| formula | case | functional | remark | theoretical HOMO–LUMO gap of the thin slab after the step (including surface states, any gaseous product removed) [eV] | highest occupied orbital energy ε<sub>HOMO</sub> of the slab relative to E<sub>vac</sub> (post-step, any volatile product removed) [eV] | lowest unoccupied energy level of the slab relative to vacuum after the reaction step and removal of any gaseous product [eV] |
|---|---|---|---|---|---|---|
| Si(100)-2×1 with the dangling bond of every dimer atom saturated by one F | etch step (*Si)CF3 → *SiF + CF2(g) (CF2 leaving; once the site has reacted with 2 F2; C in place of the reacting Si atom), lateral cell size: 1.18 nm² | HSE06-D3(BJ)//r2SCAN+rVV10 | its k-points omit Γ, so the gap may be too wide; may include the relief of strain in an etched pit; other bonds change too | 2.03 | -7.20 | -5.17 |